DFT results

Formula	Symmetry	System	Functional	Remark	log₁₀(N_vac/N_host) for a trapped Ar fraction of 0.5 at T = 100 °C	log₁₀(N_vac/N_host) for a trapped Ar fraction of 0.5 at T = 400 °C	log₁₀(N_vac/N_host) for a trapped Ar fraction of 0.5 at T = 800 °C
cubic Ta	Im-3m, cubic	bound vacancy–argon pair	r²SCAN	not checked against measurements	-60.6	-34.1	-21.8